DFT results

optB88-vdW//rev-vdW-DF2 predicts that the reaction SiCl3F* → SiCl2F* + Cl* on Si-terminated TaSi2(10-12) (remark: not checked against measurements) has a reaction energy (each species adsorbed separately) of -0.88 eV.
GGA-PBEsol predicts that SrTiO$_3$ in the perovskite structure with 1 La and 1 Al substituting for Sr and Ti, respectively, per 4 f.u. (lowest-energy config. found, (001) film, ε$_{biaxial}$ = -1%, SG P2) (remark: not checked against measurements; for one orientation of the dopants) has a strain energy relative to the stress-free cell of 4.5 meV per formula unit and a mean in-plane stress (positive if tensile) of -2.0 GPa.
harmonic transition-state theory on rev-vdW-DF2 gives the reaction Ru(Me-amd)2(CO)2* → Ru(Me-amd)2(CO)* + CO* on Ru(0001) precovered with 5.0 H per nm² (1.59 nm² cell, Me-amd: N,N'-dimethylacetamidinate) (remark: this method missed its lab check on clean surfaces' barriers; the search may have missed a lower arrangement of the layer; may be too fast, as any rise to the separated fragments isn't counted) a log10 of the forward rate constant in s⁻¹ (200 °C) of 5.7, a log10 of the forward rate constant in s⁻¹ (300 °C) of 6.9, a log10 of the forward rate constant in s⁻¹ (400 °C) of 7.7 and a log10 of the reaction probability per collision from the gas (300 °C, if the layer doesn't block it) of 0.0.
r²SCAN gives interstitial molecular O$_2$ in amorphous gallium zinc oxide (Ga:Zn = 1:1) (charge -1, as a superoxide ion, with O bonded to Ga at 2.14 Å, Zn at 2.33 Å, and O bonded to Ga at 2.03 Å, Ga at 2.16 Å) (remark: a learned potential made the glass) a O-O bond length of 1.320 Å, a highest harmonic wavenumber of the defect's atoms, with the host held of 1146 cm-1 and a mean Bader charge of that O of -0.42 e.
transition-state theory with Eckart tunneling on ωB97M-V//ωB97X-D3(BJ) predicts that vapor-phase SiH$_2$Cl$_2$ addition to RuO$_4$ producing RuO$_3$(SiH$_2$ClO)Cl (remark: not checked against measurements; may be far slower at low pressure) has a log10 of the rate constant in cm³ molecule⁻¹ s⁻¹ (100 °C, high-pressure limit) of -30.7, a log10 of the rate constant in cm³ molecule⁻¹ s⁻¹ (200 °C, high-pressure limit) of -27.2, a log10 of the rate constant in cm³ molecule⁻¹ s⁻¹ (300 °C, high-pressure limit) of -24.8 and a log10 of the rate constant in cm³ molecule⁻¹ s⁻¹ (400 °C, high-pressure limit) of -23.1.
harmonic transition-state theory on r²SCAN+rVV10//rev-vdW-DF2 predicts that CH$_3$CH(CH$_3$)OH(ads) → CH$_3$CH(CH$_2$)OH(ads) + H(ads) on Ir(111) at a F precoverage of 11.6 nm⁻² (surface cell area 1.03 nm²) (remark: the same calculation in rev-vdW-DF2 missed its lab check on clean surfaces' barriers; may be too fast, as any rise to the separated fragments isn't counted) has a log10 of the forward rate constant in s⁻¹ (200 °C) of 8.8, a log10 of the forward rate constant in s⁻¹ (300 °C) of 9.5 and a log10 of the forward rate constant in s⁻¹ (400 °C) of 10.0.
HSE predicts that the O self-interstitial (O$_{i}$) in alpha-alumina (space group R$\bar{3}$c) (charge +2, spin 1, about C1 symmetry, nucleus: O with 4 Al at 1.88 to 2.02 Å, 3.48 Å from the atom with the most spin) (remark: a lower, rearranged state exists; the ground state is unsure) has a net p spin on the atom (in its PAW sphere) of 0.021 electrons.
HSE predicts that an O vacancy with added 2 H near the interface of amorphous HfO2 on amorphous InGaZnO4 (0.8 Å into the amorphous InGaZnO4 from interface 1) (remark: one site in one model; a nearby site is lower; a lower state of another sort isn't counted; includes a wider rearrangement of the stack; a lower structure may be missing; the passivant doesn't stay bonded at the defect; not checked against measurements) has a passivation reaction energy (negative if exothermic) exchanging atoms with H2 molecules (Fermi level at mid-gap of amorphous InGaZnO4) of -3.68 eV.